First-principles data

Formula & Space group & Method & Enthalpy of formation [eV atom⁻¹] \\
\hline
Mn4Fe4C & I4/mmm & r2SCAN & 0.09 \\
NbHf$_2$Co$_2$N$_5$ & Cmc2$_1$, no. 36 & r2SCAN & -1.06 \\